1. YScCu2 (space group P4/mmm), (110) surface, 9.4 Å film: PBEsol surface energy γ 1.26 J/m^2
2. NaScS2 (space group R-3m): HISS theoretical largest spacing between adjacent energy levels near the Fermi level 3.252 eV, theoretical HOMO-LUMO energy gap ΔE_HL 3.252 eV
3. ZnCrAlS4 (space group Imma), Ga substituting for Al, 1 in 4: r2SCAN+rVV10 ΔE_sub 1.51 eV
4. HgTeSe2 (space group C2/m): LDA (remark: doubtful: the gap is so narrow that the bands may be inverted) hole effective mass (harmonic mean over directions) 0.431 m_e
5. Ni2AuSn (space group I4/mmm): vdW-DF3-opt1 average DOS within approximately ±0.2 eV of the Fermi level 0.573 states/eV per atom
6. La2C2O (space group C2/c), (010) surface, 6.4 Å film: LDA (remark: doubtful: it includes the strain energy of another functional's geometry) surface energy γ 1.04 J/m^2
7. RuAsP (space group P2/m), neutral antisite arsenic on the ruthenium sublattice (next to 2 As and 4 P), 24-atom cell: HSE06 theoretical HOMO-LUMO energy gap ΔE_HL 0.000 eV
8. Ga3Al2N2As3 (space group Cm), neutral gallium vacancy (site 3 of 3), 40-atom cell, from the pure elements: r2SCAN E_form 2.16 eV
9. CoCu3 (space group C2/m), (010) surface, 4.9 Å film: PBEsol magnetic moment per atom 0.40 μB per atom
10. In4SnTe5 (space group I4/mmm), (001) surface, 15.5 Å film: r2SCAN+SOC (remark: doubtful: it includes the strain energy of another functional's geometry) surface energy γ 0.22 J/m^2
11. VCrFe (space group P4/nmm): PET-OMat-S (machine-learned potential) volume 12.0 Å³ per atom
12. Ta3Ni2 (space group I4/mmm), (110) surface, 6.7 Å film: r2SCAN+rVV10 WF 4.68 eV
13. Au4InGa2 (space group R-3m): MACE-MPA-0 (machine-learned potential) volume 21.3 Å³ per atom
14. Nb3Ru (space group Pm-3n), substitutional tantalum on the niobium site, 1 in 24: optB88-vdW (remark: doubtful: it includes the strain energy of another functional's geometry) ΔE_sub -0.10 eV
15. GeSiCSn (space group Pm): r2SCAN+SOC average DOS within approximately ±0.4 eV of the Fermi level 0.135 states/eV per atom
16. ferrous pyrophosphate (space group P2_1/c), neutral oxygen self-interstitial, 44-atom cell: r2SCAN0 (remark: doubtful) theoretical largest spacing between adjacent energy levels near the Fermi level 2.201 eV
17. BaCaPt (space group P4/nmm), (001) surface, 16.1 Å film: r2SCAN average nearest-neighbor distance 3.140 Å, vertical distance between the film's topmost and bottommost nuclei 14.31 Å, minimum atomic pair distance r_min 2.925 Å
18. zirconium ruthenium phosphide (space group P31m), substitutional antimony on the phosphorus site (next to 3 Ru and 6 Zr), 1 in 9: LAK (remark: doubtful: the average over energy may be far from the value at the Fermi level itself, and can even change the other way) average DOS within approximately ±0.4 eV of the Fermi level 0.447 states/eV per atom
19. LaCu2Zn2 (space group I4/mmm), substitutional manganese on the copper site, 1 in 10: HSE06 average DOS within approximately ±0.4 eV of the Fermi level 0.560 states/eV per atom, spin polarisation in the vicinity of the Fermi level -5.45 %, total magnetic moment per cell 3.871 μB, maximum spin magnetic moment on a single atom 4.389 μB
20. Ga2AlInTeSeS2 (space group Cm): GW (G0W0 from PBEsol) theoretical band gap 1.52 eV
21. vanadyl phosphate (space group P4/nmm), 2D sheet, 1 layer: optB86b-vdW theoretical band gap 1.67 eV
22. hexagonal gadolinium indate: MS0 theoretical largest spacing between adjacent energy levels near the Fermi level 2.236 eV, theoretical HOMO-LUMO energy gap ΔE_HL 2.236 eV
23. Sc5ZrRh4 (space group P4/mmm), (110) surface, 6.8 Å film: r2SCAN average nearest-neighbor distance 2.711 Å, vertical distance between the film's topmost and bottommost nuclei 4.674 Å, minimum atomic pair distance r_min 2.584 Å
24. Ba3LaY3O9 (space group R3): SevenNet-l3i5 (machine-learned potential) K_0 99 GPa
25. MnGa12 (space group Im-3), Co substituting for Mn, 1 in 4: PET-OMat-S (machine-learned potential) ΔE_sub 0.04 eV
26. ZrSn3S5BrTe2 (space group Cm), far pair: r2SCAN lattice parameter along the a axis 13.21 Å, lattice parameter b 7.946 Å, c lattice constant 13.43 Å, shortest Br–Br distance 7.608 Å
27. Nb2WMo4 (space group Fmm2): PBEsol average DOS within approximately ±0.2 eV of the Fermi level 0.550 states/eV per atom, Voigt–Reuss–Hill shear modulus 105.0 GPa, Hill-averaged Young's modulus 277.4 GPa, Poisson's ratio from the Hill-averaged bulk and shear moduli 0.321, polycrystalline longitudinal elastic wave velocity v_l 5.950 km s⁻¹, aggregate shear-wave velocity V_S 3.058 km s⁻¹
28. ZrPtSi2 (space group Cmcm), (001) surface, 9.8 Å film: HSE06 (remark: doubtful: it includes the strain energy of another functional's geometry) surface energy γ 1.67 J/m^2
29. ZnCdGaNO2 (space group P2_1): HSE06 formation energy -1.06 eV/atom
30. hafnium tungstate (space group P-3m1), 2D sheet, 1 layer: HISS theoretical minimum direct energy gap 6.305 eV
31. La3NOS2 (space group C2/m): HISS+SOC (remark: doubtful) hole effective mass (harmonic mean over directions) 1.684 m_e
32. scheelite-type YVO4 (space group I41/a), H substituting for O, 6.25% H: WC theoretical HOMO-LUMO energy gap ΔE_HL 0.216 eV